r²SCAN+U+rVV10 gives V2OCl6 (C2/m, No. 12) (remark: the magnetic order is undecided) a net spin moment of 0.22 μB per atom.

r²SCANh predicts that Ba2MgGe2O7 (P-42_1m, No. 113) has a net spin moment of 0.00 μB per atom.

rev-vdW-DF2 predicts that KBe4As2Se2 (Amm2, No. 38) has a net spin moment of 0.00 μB per atom.

r2SCAN predicts that Fe3Al2Si3 (P-1, No. 2) has a mass density of 5.31 g/cm³, a formation energy with respect to competing phases of -22 meV/atom and a cohesive energy (E_coh) of 4.69 eV atom⁻¹.

r2SCAN gives CsNaCu6S4 (C2/m) a ΔEf of -0.53 eV atom⁻¹.

r2SCAN gives Hf2Ta2Sn (R-3m, No. 166) a mass density of 13.83 g/cm³, a formation energy with respect to competing phases of 242 meV/atom, a cohesive energy (E_coh) of 6.37 eV atom⁻¹ and a Fermi-level density of states of 0.84 per eV per atom.

r2SCAN gives Cr3Si (Pm-3n) (no spin) a ΔEf of -0.15 eV atom⁻¹. Experimentally, Cr3Si (Pm-3n) has a formation enthalpy of -141.5 kJ/mol, or -0.3666 eV/atom (298 K).

r²SCAN+rVV10 predicts that NiHf2Te2 (I4/mmm, No. 139) has a mass density of 9.93 g/cm³, a formation energy with respect to competing phases of 251 meV/atom, a cohesive energy (E_coh) of 5.20 eV atom⁻¹ and a Fermi-level density of states of 0.55 per eV per atom.

r2SCAN gives Ba2BeAs2 (Cmce, No. 64) a mass density of 4.39 g/cm³, a formation energy with respect to competing phases of 38 meV/atom and a cohesive energy (E_coh) of 3.78 eV atom⁻¹.

PBE gives LiGe4P3 (Amm2, No. 38) a net spin moment of 0.00 μB per atom.

PBE gives ZrMoNi2Ga2 (P-62m, No. 189) a net spin moment of 0.00 μB per atom.

an optimally tuned hybrid with spin-orbit coupling predicts that KLiZnTe2 (I-4m2, No. 119) has a calculated VBM–CBM gap of 2.72 eV.

PBEsol gives Eu2Hf2O7 (P-4m2, No. 115) an energy to promote an f electron to empty band states (Hubbard-I limit) of 7.7 eV.

HSE06 gives K4Hf5O12 (P-3m1) a calculated VBM–CBM gap of 4.79 eV.

r²SCAN+rVV10 gives CsTl4Br5 (P4/mmm) a ΔEf of -1.17 eV atom⁻¹.

PBE gives Rh3Te (P6_3/mmc, No. 194) a bulk modulus K of 179 GPa.

r2SCAN predicts that LuAuP (P6_3/mmc, No. 194) has a calculated VBM–CBM gap of 0.00 eV.

PBE predicts that AgCuF8 (C2/m) has a net spin moment of 0.04 μB per atom.

r²SCAN+D4 gives Pt2COCl4 (P-1, No. 2) a mass density of 5.12 g/cm³ and a formation energy with respect to competing phases of 55 meV/atom.

PBE gives Ti5SnS4 (P-6m2, No. 187) a ΔEf of -1.15 eV atom⁻¹.

PBE predicts that Ba3Sb2 (P-3m1, No. 164) has a volume per atom of 45.0 Å^3/atom.

HSE06 gives Sr2HfO4 (Pbam, No. 55) a calculated VBM–CBM gap of 5.00 eV.

r2SCAN gives BaRhSb (P-6m2, No. 187) a volume per atom of 29.4 Å^3/atom.

r2SCAN predicts that Ca2(CN2)F2 (P-3m1, No. 164) has a calculated minimum direct band gap of 4.54 eV.

G0W0 from r²SCAN (with r²SCAN's spin-orbit coupling added) predicts that defect chalcopyrite CdIn2Te4 has a calculated min. direct gap (G0W0, incl. SOC) of 1.60 eV and a calculated minimum direct gap minus fundamental gap from G0W0 with spin-orbit coupling of 0.00 eV.

r²SCAN+U predicts that Li2CoBO4 (I-4, No. 82) has a mass density of 3.41 g/cm³ and a formation energy with respect to competing phases of 107 meV/atom.

PBE predicts that Si6O11Cl2 (Fmm2, No. 42) has a mass density of 1.88 g/cm³, a formation energy with respect to competing phases of 17 meV/atom and a cohesive energy (E_coh) of 5.97 eV atom⁻¹.

r2SCAN gives Bi4FeS7 (C2/m, No. 12) a calculated VBM–CBM gap of 0.63 eV.

r²SCAN+rVV10 predicts that RbLu2ScO5 (R3m, No. 160) has a mass density of 7.43 g/cm³, a formation energy with respect to competing phases of 83 meV/atom and a cohesive energy (E_coh) of 6.60 eV atom⁻¹.

r2SCAN predicts that ScNiB2 (Pnma, No. 62) has a mass density of 5.06 g/cm³, a formation energy with respect to competing phases of 95 meV/atom, a cohesive energy (E_coh) of 5.90 eV atom⁻¹ and a Fermi-level density of states of 0.44 per eV per atom.

r²SCAN+rVV10 gives AgBI4 (I222, No. 23) a net spin moment of 0.00 μB per atom.

HSEsol predicts that MgZn2BeTe4 (P-42m, No. 111) has a volume per atom of 27.6 Å^3/atom.